{"compound": "Hf2Ge", "space_group": "P-62m", "method": "GGA-PBEsol", "density of states within about 0.4 eV of the Fermi energy [states/eV per atom]": 0.536}
{"compound": "ZrV2B2 (zirconium vanadium boride)", "space_group": "I4/mmm", "system": "(100) face, 10.2 Å film", "method": "HSE06 hybrid DFT", "electron work function [eV]": 4.3}